First-principles data

Formula & Symmetry & Theory & Result \\
\hline
Sc$_3$Fe$_2$Si$_4$ & No. 12 & r²SCAN & stiffness coefficient c$_{44}$ 75.2 GPa; stiffness coefficient c$_{55}$ 72.1 GPa; stiffness coefficient c$_{66}$ 98.0 GPa; stiffness coefficient c$_{15}$ 2.1 GPa; stiffness coefficient c$_{25}$ 1.6 GPa; stiffness coefficient c$_{35}$ -23.9 GPa \\
K$_2$CdPt$_2$O$_6$ & No. 12 & r²SCAN & electron effective mass at 18° from [10$\bar{1}$] 1.3 mₑ; electron effective mass along the b axis 1.6 mₑ; electron effective mass at 10° from [101] 5.0 mₑ \\
La$_3$MnAl$_3$Si$_2$ & No. 189 & r²SCAN & absolute value of the nuclear quadrupole coupling constant of manganese 29.6 MHz; highest Mn NQR frequency 8.88 MHz; main component V$_{zz}$ of the EFG tensor at Al -1.76 ×10²¹ V/m²; Al-site field-gradient asymmetry parameter 0.03; absolute value of the nuclear quadrupole coupling constant of aluminum 6.23 MHz; highest Al NQR frequency 1.87 MHz \\
BaPdAuSn$_2$ & No. 129 & r²SCAN & per-atom electron population of the occupied Ba(5p) states 6.0; barium 5p band centre (filled states only, Fermi level at zero) -13.48 eV; per-atom electron population of the occupied Pd(4d) states 9.4; palladium 4d band centre (filled states only, Fermi level at zero) -3.18 eV; per-atom electron population of the occupied Au(5d) states 9.7; gold 5d band centre (filled states only, Fermi level at zero) -4.67 eV \\